Simulation summary

HSE06 predicts that an added P atom (bonded to 4 Si at 2.33 to 2.37 Å; 3.2 Å into the Si0.75Ge0.25 from the Si0.75Ge0.25/SiO2 interface at the channel's upper face) at P on Si's site with added H (charge 0; 1.9 Å into the Si0.75Ge0.25 from the Si0.75Ge0.25/SiO2 interface at the channel's upper face) in a stack of HfO2/SiO2 bilayer on (001)-oriented Si0.75Ge0.25 epitaxially strained to the Si lattice (remark: one small model of the interface; the alloy is an ordered stand-in) has a ground-state P partial charge from intrinsic atomic orbitals of -0.05 e.